Calculated properties

Compound, System, Method, Remark, La Hirshfeld charge [e], Hirshfeld fragment charge per hydrosulfido ligand [e]
gaseous La(SH)2⁻, "singlet, anion of: bis(sulfanyl)lanthanum", ωB97X-D3(BJ), a ground state's spin is unsure, -0.15, -0.43